* SiO2(101) surface in the α-cristobalite phase with a silanol number of 4.9 OH/nm² (single silanols), etch step (*O)2SiF2 + CH2F2(g) → (*O)SiF3 + *OCH2F (CH2F2 breaking the Si-O back bond; once the site has reacted with 1 HF), 1.63 nm² surface cell: r²SCAN+rVV10 vacuum-referenced highest occupied eigenvalue of the slab prior to the step -8.20 eV, pre-reaction lowest unoccupied energy level of the slab with respect to vacuum -1.59 eV, dipole change Δμ per cell along the outward surface normal (TS minus starting surface) 0.25 e Å
* a-HfO2 with a surface OH coverage of 6.7 per nm², inhibitor layer of pentanenitrile (bound by BuCN + H* → C5H10N*), supercell area 1.19 nm², surface density 0.8 molecules per nm²: r²SCAN+rVV10 (remark: one patch of a glass that a learned potential made; this layer may not form) top of the occupied states of the slab on the absolute (vacuum) energy scale -5.36 eV, slab CBM vs. vacuum -1.07 eV
* β-Si3N4(0001) with 6.0 NH2 and 6.0 NH per nm², etch step (*N)2ZrF2 + HF(g) + H2O(g) → (*N)ZrF3 + *NH + H2O(g) (HF breaking the Zr-N back bond, with H2O as the proton's relay; once the site has reacted with 1 HF; Zr in place of the reacting Si atom; the site also has a dative bond to *NH; the site also has a dative bond to *NH2), 1.50 nm² cell: r²SCAN+rVV10 vacuum-referenced highest occupied eigenvalue of the slab prior to the step -4.74 eV, pre-reaction lowest unoccupied energy level of the slab with respect to vacuum -0.93 eV
* H-terminated Si(100)-(2×1), one H per surface dimer atom, full inhibitor layer of aniline (bound by aniline → C6H6N* + H*, opening a bond of the surface), supercell area 1.18 nm², surface density 3.4 molecules per nm²: r²SCAN+rVV10 (remark: this layer may not form) top of the occupied states of the slab on the absolute (vacuum) energy scale -5.03 eV, slab CBM vs. vacuum -3.34 eV